Simulation summary

IrAl in Pm-3m, #221, Ni substituting for Ir at the (110) antiphase boundary, displacement vector 1/2[1-11], after lateral displacement from the ideal structure by r2SCAN (remark: not checked against measurements; the reference site may not be converged) => E_seg at the site nearest the fault plane, negative for binding -0.303 eV
substitutional Co atom in the top layer of Ru(10-10) by r2SCAN+rVV10 on rescaled rev-vdW-DF2 geometries (remark: the same calculation in rev-vdW-DF2 missed its lab check on pure metals; its moment differs between functionals, so its structure may too; reference state: its moment differs between functionals, so its structure may too; reference state: a lower magnetic state may have been missed) => impurity segregation energy, E(this site) − E(same site type 4.6 Å deep) -0.76 eV
Ir_Si in CoSi(100) (Co/Si-terminated, site depth 3.0 Å) by BEEF-vdW on rescaled rev-vdW-DF2 geometries (remark: the same calculation in rev-vdW-DF2 missed its lab check on pure metals) => impurity segregation energy, E(this site) − E(same site type 4.4 Å deep) -0.10 eV
Nb in Im-3m, Li on Nb's site at the coherent twin boundary on (112), after sliding sideways from the ideal structure by PBEsol on r2SCAN geometries (remark: not checked against measurements; the reference site may not be converged) => E_seg at the site nearest the fault plane, negative for binding -0.136 eV
titanium in P63/mmc, #194, Sb replacing Ti at the peak of the γ-surface path for a 1/3[-12-10] displacement on (10-10) by r2SCAN (remark: not checked against measurements; this method probably overstates the magnetism) => E_seg at the site nearest the fault plane, negative for binding -0.003 eV, ΔE_seg (most favorable site near the fault, negative = segregation favored) -0.394 eV
Rh occupying a single Si vacancy 0.6 Å below the δ-Ni2Si(100) surface with Ni termination, cell edges b₀ < a₀ < c₀ by rev-vdW-DF2 (remark: this method missed its lab check on pure metals) => impurity segregation energy, E(this site) − E(same site type 3.5 Å deep) -0.18 eV
TiN in Fm-3m, Co on Ti's site at the coherent twin boundary through the cations on (111) by PBEsol on r2SCAN geometries (remark: not checked against measurements) => E_seg at the site nearest the fault plane, negative for binding 0.334 eV, ΔE_seg (most favorable site near the fault, negative = segregation favored) 0.006 eV
Re in P63/mmc, Cr on Re's site at the I2 stacking fault on (0001) by PBEsol on r2SCAN geometries (remark: not checked against measurements; this method finds another magnetic state) => E_seg at the site nearest the fault plane, negative for binding -0.202 eV